We ran PET-MAD-S 1.6 (machine-learned potential) on ScSbSTe2 (space group Cm) and found that its cell volume per atom is 30.2 Å3/atom.
When Ga5NP4 (space group Imm2) is calculated with PBEsol, the cell volume per atom is 18.1 Å3/atom.
When dolomite-type MgCdC2O6 (space group R-3) is calculated with HSE06+BSE, the EB of the lowest-lying direct exciton is 2.293 eV, the spectral position of the lowest-energy bright exciton is 5.362 eV and the refractive index n at 589 nm with electron-hole interaction is 1.798.
We ran LDA on Sn4GeSi3 (space group P3m1) and found that its electronic density of states near the Fermi level (within about 0.2 eV) is 0.260 states/eV per atom.
We ran r2SCAN on SrAuAl2Ge (space group I4mm) and found that its theoretical bandgap is 0.00 eV.
We ran PBEsol on Rh5Sn3 (space group Cmmm) (-2.4% biaxial strain in the (001) plane) and found that its cell volume per atom is 15.4 Å3/atom.
When O (space group P42/mnm) (at 8 GPa) is calculated with SOGGA, the net magnetic moment μ is 0.99 μ_B/atom.
When stannous oxide (space group I4/m) ((100) in-plane biaxial strain of +1.2%) is calculated with rev-vdW-DF2, the theoretical min. direct gap is 1.489 eV. Experimentally, unstrained SnO (P4/nmm) has a smallest direct gap of 2.27 eV.